First-principles data

formula	space group	system	method	result
monoclinic sodium gold gallium fluoride Na2AuGaF6	C2/m	under biaxial strain of +0.5% in the (100) plane	PBEsol	volume per atom 14.7 Å³ per atom
monoclinic La3Pt3InGaSn	Pm	under biaxial strain of -4.5% in the (100) plane	r2SCAN	maximum distance from In to its first-shell neighbors 3.406 Å; strain component in the direction normal to (100) 5.448 %
trigonal ordered LiNbSe0.5Te1.5	P3m1	4 GPa	PBEsol	volume per atom 19.7 Å³ per atom
monoclinic Bi2InS4I	C2/m	under biaxial strain of +1.5% in the (001) plane	PBEsol	electron band mass 0.35 mₑ
monoclinic C16H24Br4CuN2	C2	-	optB86b-vdW+U	highest spin moment of any atom 0.458 Bohr magnetons
monoclinic ordered In0.5Al0.5Te	Cm	-	r2SCAN	volume per atom 32.8 Å³ per atom
rhombohedral intermetallic MgSn2Bi2	R-3m	-	OFR2	near-Fermi-level density of states (DOS, window half-width ≈ 0.2 eV) 0.315 states/eV per atom
tetragonal molybdenum zirconium titanium oxide MoZrTi2O8	P422	3 GPa	r2SCAN	highest spin moment of any atom 1.655 Bohr magnetons
TiRuAl2	F-43m	+1.5% biaxial strain in the (111) plane	GLLB-SC	m_h* (harmonic average over directions) 0.620 mₑ
orthorhombic intermetallic ScFeAl2	Cmcm	ferromagnetic (001) planes stacked antiferromagnetically	PBEsol	near-Fermi-level density of states (DOS, window half-width ≈ 0.4 eV) 0.919 states/eV per atom; highest spin moment of any atom 0.000 Bohr magnetons; energy difference E − E(FM start) 0.02 meV per Fe atom
orthorhombic Mn2IrCo2AuAl2	Imma	-	r2SCAN	total magnetic moment per atom 1.26 μB/atom
trigonal intermetallic IrRu4Ag	P3m1	lattice fixed to that of IrCo4Ag	HISS	computed band gap 0.00 eV